Computed values

r2SCAN meta-GGA predicts that tetragonal Al₁₆Ni₃Y₄ (space group P4/mmm, no. 123) has a shear modulus μ of 69.3 GPa, a tensile modulus of 168 GPa, a ν of 0.21, a density ρ of 3.98 g cm⁻³, a B of 96.7 GPa and a Ranganathan–Ostoja-Starzewski anisotropy index of 0.19. r2SCAN+rVV10 gives β-bismuth monoiodide a K_0 of 16 GPa. r2SCAN meta-GGA predicts that monoclinic AuLaO₃ (space group P2₁/m, no. 11) has a formation energy from the elements of -2.06 eV per atom. r2SCAN meta-GGA gives orthorhombic BeKP (space group Pnma, no. 62) a B/G ratio of 1.93, a longitudinal speed of sound of 5.13 km/s, a transverse speed of sound of 2.84 km/s, a mean acoustic wave velocity of 3.17 km/s, a Debye temperature of 333 K and an amorphous limit of the lattice thermal conductivity of 0.75 W/(m K). r2SCAN+rVV10 predicts that tetragonal AgSb₄Sn₅ (space group I4/mmm, no. 139) has a Fermi-level DOS including spin-orbit effects of 0.46 per eV per atom. r2SCAN meta-GGA predicts that NaPdH3 (space group Pm-3m) has an unscreened Drude plasma energy of 6.83 eV, a lowest plasmon excitation energy of 4.46 eV, a width of the transparent window on the high-energy side of the plasmon of 0.40 eV, a plasmonic FOM (−Re ε/Im ε) at 633 nm of 0.39, a fraction of incident sunlight absorbed by an opaque specimen of 24 % and a light transmittance τ_v of a 10 nm layer of 32 %. r2SCAN meta-GGA predicts that orthorhombic BiSc₅Se₄ (space group Immm, no. 71) has a K_0 of 81 GPa. r2SCAN meta-GGA gives trigonal Ca₂Cs₃F₉Pb (space group P3̄m1, no. 164) a calculated direct band gap of 5.88 eV and a calculated band-gap energy (incl. SOC) of 4.96 eV.